First-principles data

At the ωB97M-V//ωB97X-D3(BJ) level, the electron-impact fragmentation of GeH₂Cl₂ gas into the cation GeH₂Cl⁺ and the atomic anion Cl⁻ (remark: not checked against measurements) shows a thermodynamic threshold energy at 0 K of 8.42 eV.

At the RPBE//rev-vdW-DF2 level, an adlayer of CH3C on Ni/Si-terminated NiSi(010) (axes b < a < c) (1.16 nm² cell) (remark: not checked against measurements) shows an E_f per adsorbate at 0.9 nm⁻² (average, referenced to CH₄(g) and H₂(g)) of 2.07 eV, an E_f per adsorbate at 1.7 nm⁻² (average, referenced to CH₄(g) and H₂(g)) of 2.08 eV and an E_f per adsorbate at 3.5 nm⁻² (average, referenced to CH₄(g) and H₂(g)) of 2.14 eV.

According to HSE06 + one-dimensional multiphonon theory, a Zn_Si center in diamond cubic silicon (#227) (net spin 1 μB at charge -1 and 0 μB at charge -2) (remark: the carrier changes its orbital on the way; this level is far from its measurements; other routes probably dominate; such values missed their lab check badly, and real capture can be far faster) has an electron trapping cross-section at room temperature, direct multiphonon mechanism, trap charge -1 before capture of 2.1e-19 cm², an electron trapping cross-section at 150 K, direct multiphonon mechanism, trap charge -1 before capture of 9.9e-21 cm², an electron trapping cross-section at 450 K, direct multiphonon mechanism, trap charge -1 before capture of 1e-18 cm², a direct multiphonon electron capture coefficient at room temperature for the defect in charge state -1 of 4.4e-12 cm³/s and an Ea of the electron capture cross section around 300 K, defect initially in charge state -1 of 0.11 eV.

According to HSE06 on r2SCAN+rVV10 geometries, Y_Hf–V_O complex at the 180° (100) domain wall in orthorhombic Pca2_1 Hf₀.₅Zr₀.₅O₂ (with the tetragonal pattern kept and the polar layers in register, cations ordered in planes that alternate along c, charge +1, defect at (0, 0, 0) and (0.25, -0.25, -0.25) of the non-polar parent's cell, 3-fold O site, one defect per 51 Å² of wall) (remark: not checked against measurements; uncorrected for its images' field, which can attract the wall) has an absolute domain-to-domain energy difference of the defect of 0.186 eV.

At the CCSD(T)//ωB97X-D3(BJ) level, the gas-phase abstraction SiH3N(CH3)2 + H → SiH2N(CH3)2 + H2 (remark: the same calculation in ωB97M-V missed its lab check on activation energies) shows a Δ‡H at 298 K (doublet PES, referenced to separated reactants) of 10.1 kJ mol⁻¹.

According to HSE06 hybrid DFT, a V_Hf center in m-hafnium oxide (net spin 0 μB at charge -2 and 1 μB at charge -3, in a metastable form at charge -2) (remark: one charge is never the lowest (negative U); the carrier changes its orbital on the way; one vibration describes it poorly; the host also self-traps holes; such barriers missed their lab check, and real ones can be far lower) has a classical h⁺ capture barrier (CCD curve crossing, q_initial = -3) of 0.14 eV.

According to rev-vdW-DF2, acac adsorbed on Al/Ni-terminated NiAl(110) precovered with 6.4 O per nm² (0.94 nm² cell, acac: acetylacetonate) (remark: the search may have missed a lower arrangement of the layer) has a minimum adsorbate–surface O–Al distance of 1.99 Å, a d_max(C-C) within the adsorbate of 1.48 Å and a length of the C–O bond in the adsorbed state of 1.32 Å.

At the HSE06 on r2SCAN geometries level, an O atom (bonded to 2 In and 1 Ga; to 3 In and 1 Ga without the defect; 3.59 Å from the defect) at interstitial H (charge -1; as a hydroxyl; nearest metals Ga at 2.5 Å, Ga at 2.7 Å, In at 2.7 Å, Zn at 2.7 Å and Ga at 2.8 Å) in InGaZnO₄ with an amorphous structure (remark: such values missed their lab check; a learned potential made the glass; it may ionize in a larger cell; metals trap two of the electrons, and in HSE06 such forms are almost never as stable as charge +1; includes a lasting rearrangement of the glass) shows a ¹⁷O quadrupole coupling C_Q (eQV_zz/h) of 5.26 MHz.

According to ωB97M-V//r2SCAN+rVV10 with a CCSD(T) cluster correction, the reaction H* + H* → H2(g) (recombinative desorption) at the two atoms of one dimer (Si-H and Si-H) on H-covered 2×1 Si₀.₅Ge₀.₅(001) surface (2.46 nm² cell) (remark: r2SCAN+rVV10 missed its lab check on barriers; one random arrangement of the alloy) has an energy barrier of 2.91 eV and an Ea,rev (from adsorbed products) of 0.74 eV.

At the transition-state theory on ωB97M-V//r2SCAN+rVV10 level, the reaction O-H* + HfCp(OMe)3 → O-Hf(C5H5)(OMe)2* + MeOH (HfCp(OMe)3 = (cyclopentadienyl)trimethoxohafnium) on hydroxylated monoclinic ZrO2(-111), with 4.5 bridging OH per nm² (1.33 nm² cell, gas at 10 Pa) (remark: r2SCAN+rVV10 missed its lab check on sticking probabilities; a lower path may exist; includes a rearrangement of the surface; with estimated vibrations) shows a common logarithm of the net per-site reaction rate in s⁻¹ at 150 °C, competition from other reactions ignored of -2.0, a common logarithm of the net per-site reaction rate in s⁻¹ at 250 °C, competition from other reactions ignored of 0.6, a common logarithm of the net per-site reaction rate in s⁻¹ at 350 °C, competition from other reactions ignored of 2.3 and a common logarithm of the net per-site reaction rate in s⁻¹ at 450 °C, competition from other reactions ignored of 3.5.

According to DFT (PBEsol), a free-standing 0.8 nm thick (110) film of CoAl (Pm-3m) (4 atomic layers, with 8.9 Cl atoms/nm² adsorbed in an ordered layer on the top face) has a perpendicular offset Δz of Cl above the highest-lying atom of the film of 1.72 Å, a shortest Cl–Co adsorbate–substrate distance of 2.24 Å and a shortest Cl–Al adsorbate–substrate distance of 2.43 Å.

At the r2SCAN meta-GGA level, an O atom (bonded to 4 In at 2.23 to 2.26 Å) in In₂O₃ with an amorphous structure (defect-free, quenched sample 4) (remark: such values missed their lab check; a learned potential made the glass) shows a ¹⁷O quadrupole coupling C_Q (eQV_zz/h) of -1.96 MHz and an asymmetry parameter of the nuclear quadrupole interaction of 0.75.

According to scalar-relativistic MP2, the isolated neutral Y–Sb diatomic system (lowest electronic state found, relative to the separate atoms) (remark: not checked against measurements) has an interatomic potential at 1.5 Å of 35.65 eV, an interatomic potential at 1.8 Å of 10.41 eV, an interatomic potential at 2 Å of 3.562 eV, an interatomic potential at 2.2 Å of -0.490 eV and an interatomic potential at 2.4 Å of -2.067 eV.

At the HSE06 on r2SCAN+rVV10 geometries level, wurtzite GaN with Sc on 50% of the cation sites ((0001) film at -1% biaxial strain, one quasi-random Ga24Sc24N48 cell, uniform polarization reversal through the layered hexagonal structure) (remark: not checked against measurements) shows a polarization reversal barrier of 238.8 meV per formula unit.

According to optB88-vdW//r2SCAN+rVV10, the reaction O-H* + MoCl5 → O-MoCl4* + HCl (with that O pulled off the surface) on amorphous MoO3 with 4.1 OH per nm² (a model of molybdenum's native oxide) (1.46 nm² cell) (remark: r2SCAN+rVV10 missed its lab check on barriers; from a constrained structure, not a true saddle; one patch of a glass that a learned potential made) has an energy barrier with respect to the adsorbed state of 0.76 eV and a transition-state energy relative to the separated reactants of -0.44 eV.

At the optB88-vdW//rev-vdW-DF2 level, cyclo[C(C(C)(CH₃))CHCHC(CH₂)CHCH]_ad → cyclo[C(C(C)(CH₂))CHCHC(CH₂)CHCH]_ad + H_ad on the (0001) surface of Ru (remark: the same calculation in rev-vdW-DF2 missed its lab check) shows an ETS − EIS, with the adsorbed reactant as initial state of 0.85 eV.

According to r2SCAN meta-GGA, a Cr_Ga center in zinc-blende gallium arsenide (#216) (net spin 2 μB at charge +1 and 3 μB at charge 0) (remark: may be a broken-symmetry spin state; such values missed their lab check) has an emission FWHM at 0 K for electron capture in charge state +1 of 0.11 eV.

At the HSE06 hybrid DFT level, interstitial H near the interface of Al2O3 on GaN(0001) (3.7 Å into the amorphous Al2O3 from interface 1, the Ga face, (0001), of GaN against Al2O3, bonded to 1 O at charge +1, bonded to 2 Al at charge -1) (remark: one site in one model; its depth differs with its charge; this method missed its lab check) shows a defect transition level (+1/-1) above EV of GaN of 2.78 eV, an E_CBM(GaN) − ε(+1/-1) of 0.43 eV, a defect level (+1/-1) above EV of a-Al₂O₃ of 3.59 eV and a conduction band minimum of amorphous Al₂O₃ minus the (+1/-1) charge transition level of 1.84 eV.

According to scalar-relativistic LDA, the isolated neutral H–Au diatomic system (lowest electronic state found, head-on collision, by centre-of-mass energy) (remark: not checked against measurements) has a minimum internuclear distance at a collision energy of 1 eV of 1.072 Å, a minimum internuclear distance at a collision energy of 3 eV of 1.018 Å, a minimum internuclear distance at a collision energy of 10 eV of 0.900 Å, a minimum internuclear distance at a collision energy of 30 eV of 0.740 Å, a minimum internuclear distance at a collision energy of 100 eV of 0.544 Å and a minimum internuclear distance at a collision energy of 300 eV of 0.3761 Å.

According to r2SCAN+rVV10, polar orthorhombic ZrO₂ (space group 29) with a cation-site Si fraction of 6.25% (clamped to the polar phase's (111) plane at 0% biaxial strain, in its own lowest orientation, one quasi-random Zr30Si2O64 cell) (remark: not checked against measurements) has a min(apc, bpc, cpc) of 5.052 Å, an intermediate pseudocubic lattice parameter of 5.056 Å and a pseudocubic long-axis length of 5.290 Å.

According to DFT (PBEsol), monoclinic (P21/c) Hf0.5Zr0.5O2 with Y on 6.25% of the cation sites and compensating vacancies on 1.56% of the O sites (clamped to the polar phase's (111) plane at +2% biaxial strain, in its own lowest orientation, one quasi-random Hf15Zr15Y2O63 cell) (remark: not checked against measurements) has a ΔE relative to the polar Pca2_1 film of -7.5 meV per formula unit.

According to ωB97M-V/SMD//B3LYP-D4, Si-C bond scission in SiF₃-CH₃ (low-k SiCOH cluster model) by aqueous F⁻ in the presence of NH₄⁺ (3 further explicit waters, etchant at 1 mol/L, its parts already together, associative path) (remark: this method missed its lab check) has a relative free energy of the product complex (PC) at 25 °C, with the sum of the isolated reactants set to zero of -104.4 kJ mol⁻¹.

According to PBEsol on r2SCAN geometries, an extra Cu atom in amorphous HfAl2O5 (charge +1, Fermi level at mid-gap, mean over cells' lowest sites) (remark: not checked against measurements; a learned potential made the glass; the glass settled further in some cells) has a solution energy relative to bulk Cu of 0.96 eV and a solution energy relative to an isolated Cu atom of -3.11 eV.

At the PBEsol on HSE06 geometries level, a Feᵢ center in alpha-alumina (charge 0, spin 1, about S6 symmetry, nucleus: Fe with 2 Al at 2.13 Å and 6 O at 2.13 Å, part of the defect and with the most spin) (remark: transition-metal guests' couplings missed their lab check; the orbital term is left out, and may be large) shows a ⁵⁷Fe isotropic HFC constant of -26.0 MHz and an axial component T of the ⁵⁷Fe hyperfine tensor (A∥ = a_iso + 2T) of -3.85 MHz.